DFT results

a free-standing (111) film of 2 cation layers cut from polar orthorhombic (Pca21) ZrO2, polar axis c, with 4 H2O taken up on each face per 46 Å² cell | one-shot HSE06 on r2SCAN+rVV10 orbitals and geometries (remark: this method missed its lab check; some molecules are loosely bound and turn easily; sensitive to the arrangement of H; the k-mesh can miss a band edge) | ionisation energy (from the bulk band edge, polarization's positive face) 6.53 eV | ionisation energy (from the bulk band edge, polarization's negative face) 6.83 eV
m-HfO2 (001) slab in vacuum (P21/c, 6 cation layers), 1 O replaced by 2 Cl apiece on each surface per 26 Å² cell | one-shot HSE06 on r2SCAN+rVV10 orbitals and geometries (remark: this method missed its lab check; the k-mesh can miss a band edge) | ionisation energy (from the bulk band edge, mean of both faces) 9.13 eV
a free-standing (010) film of 6 cation layers cut from antipolar orthorhombic (Pbca) Hf0.5Zr0.5O2, indexed on a 10.0 × 5.2 × 5.1 Å cell, Hf and Zr in alternate planes, bare | r2SCAN+rVV10 (remark: the same calculation in HSE06 missed its lab check; the k-mesh can miss a band edge) | ionisation energy (from the bulk band edge, face with the higher vacuum level) 9.11 eV | ionisation energy (from the bulk band edge, face with the lower vacuum level) 8.21 eV